Co1 Ge1 (P6/mmm) by r2SCAN meta-GGA → shear modulus of elasticity 106 GPa, Young's modulus of elasticity 265 GPa, Poisson's ratio 0.25, mass per unit volume 8.11 g/cc, bulk modulus under hydrostatic loading 178 GPa, elastic anisotropy index Aᵁ 0.08 [measured: Co1 Ge1 (Ni3Sn4 type, C2/m): density 8.24 g/cm³ (pycnometric)]
Bi2ScIrO8 (Cmmm) by r2SCAN meta-GGA → magnetization M 0.12 μB per atom
SrTi(AsO4)2 (C2/m) by r2SCAN meta-GGA → electron mass parallel to the b-axis 0.86 m_0, effective electron mass in the a direction 1.7 m_0
MoPdPt (Pmmm) by r2SCAN meta-GGA → product of resistivity and electron mean free path along the least favourable axis 17.8 ×10⁻¹⁶ Ω m²
Ba2Cu4Te4O11Cl4 (P-1) by r2SCAN shifted to the HSE06 gap → index of refraction at 589 nm for light polarized perpendicular to the ab-plane 1.90, refractive index at 589 nm in a direction 32° from the b axis 2.03, refractive index at 589 nm in a direction 50° from the a axis 2.06
ZnSnSb2 (I-42d) by r2SCAN+rVV10 shifted to the HSE06 gap → refractive index in the long-wavelength limit 3.93, high-frequency dielectric constant ε∞ 15.4, n at 589 nm 3.97, optical anisotropy Δn in the long-wavelength limit 0.049, 589 nm birefringence 0.330, lowest photon energy with direct absorption coefficient α_dir ≥ 1 μm⁻¹ 0.66 eV
Au12 In1 Zn6 (R-3) by r2SCAN meta-GGA → abs(CQ) for In 29.6 MHz, highest NQR transition frequency for In 4.93 MHz
Na4 Pa1 Pu3 S8 (R-3m) by HSE06 hybrid DFT → computed bandgap Eg for a single spin orientation 3.91 eV
Ba1 Np1 O5 Rb2 (Immm) by HSE06 hybrid DFT → computed minimum direct energy gap 4.03 eV
Cl6 Cs2 Rb1 Y1 (Pmmn) by r2SCAN+rVV10 → ΔE_hull 32 meV atom⁻¹, atomization energy per atom 3.98 eV per atom, mass per unit volume 2.93 g/cc
Hf1 Rh4 Sc2 Zn1 (R-3m) by r2SCAN meta-GGA → mean atomic volume 15.8 A^3/atom
Hf1 Rh1 Si2 (Cmcm) by r2SCAN meta-GGA → Bader partial charge averaged over Hf sites 1.65 e, Bader partial charge averaged over Rh sites -1.65 e, Bader partial charge averaged over Si sites 0.00 e